Cs4RhO4 (space group C2/m) | r2SCAN | net magnetic moment: 0.33 μB per atom
Ti3Hf2CN4 (space group I4mm), -3% (110) biaxial strain | PBEsol | strain normal to the (110) plane: 1.250 %
MoWSi4 (space group P4/nmm) | revTPSS (remark: doubtful: it includes the strain energy of another functional's geometry) | formation energy: -0.58 eV per atom
CrLi2Br4 (space group C2/m), -0.8% (010) biaxial strain | vdW-DF-C09 | net magnetic moment: 0.00 μB per atom